formula  space group  theory  calculated band gap [eV]
CuLaO2  C2/m, no. 12  r2SCANh  3.59